Simulation summary

Compound; Case; Method; Remark; Switching barrier [meV per formula unit]; Energy of the reversed state relative to the start, with the dopants left in place [meV per formula unit]; Spontaneous polarization (half the charge switched along c) [μC/cm²]
wurtzite GaN with As on 4.17% of the anion sites; stress-free, Ga48N46As2 cell, uniform polarization reversal through the layered hexagonal structure; r²SCAN; not checked against measurements; 518.1; 0.0; 130.2
Pca2_1 HfO2:(Al,Si) with 12.5% Al and 6.25% Si on the cation sublattice and 3.12% charge-compensating V_O on the O sublattice; all stresses relaxed to zero, one SQS model Hf26Al4Si2O62, homogeneous (not domain-wall) switching with polar and spacer layers swapped; r2SCAN+rVV10; "not checked against measurements; includes an atom's hop to another site"; 86.6; -24.0; 39.6
polar orthorhombic (Pca21) ZrO2 with Zn on 3.12% of the cation sites and compensating vacancies on 1.56% of the O sites; (111) film at -2% biaxial strain, one quasi-random Zr31ZnO63 cell, uniform polarization reversal with oxygen crossing the cation planes, through Pbcm; r²SCAN; not checked against measurements; 120.5; 0.3; 65.3
polar orthorhombic (Pca21) ZrO2 with La on 6.25% of the cation sites and compensating vacancies on 1.56% of the O sites; (001) film at +1% biaxial strain, one quasi-random Zr30La2O63 cell, uniform polarization reversal through the tetragonal structure; r²SCAN; "not checked against measurements; the tetragonal structure is distorted"; 39.1; 35.2; 39.6